PBE0 gives Sc2YN3 (space group Immm) a computed energy gap of 1.7 eV.

rigid-ion Morse (force field) predicts that ScAlO3 (space group C2/m, no. 12) (ε_biax = -0.75% in the (001) plane) has an energy relative to the unstrained structure of 1.360 meV atom⁻¹ and an average in-plane normal stress (+ tensile, − compressive) of -2.838 GPa.